Simulation summary

harmonic transition-state theory on r2SCAN+rVV10//rev-vdW-DF2 predicts that the reaction Rh(C2H4)2(acac)* → Rh(CH3C(O)CHC(CH2)O)(C2H4)2* + H* on Rh(211) (acac: acetylacetonate) (remark: the same calculation in rev-vdW-DF2 missed its lab check on barriers; the slab's lower magnetic state isn't used) has a log₁₀ of the forward rate constant k_f (s⁻¹) at 200 °C of 10.2, a log₁₀ of the forward rate constant k_f (s⁻¹) at 300 °C of 10.6, a log₁₀ of the forward rate constant k_f (s⁻¹) at 400 °C of 10.8, a log10 of the reverse rate constant in s⁻¹ at 300 °C, per site at unit coverages of -4.7 and a log10 of the reactive sticking probability at 300 °C of 0.0.
hybrid DFT (HSE06) predicts that a Si dangling bond backed by two O and one Si near the SiO₂/Si(110) interface (1.4 Å into the amorphous SiO2 from interface 1, total charge 0, reaction: Si• + HF → Si-F + H) (remark: one path at one site in one model; the released atom ends up bonded, not free; not checked against measurements) has a reaction energy (negative = exothermic) of -1.11 eV.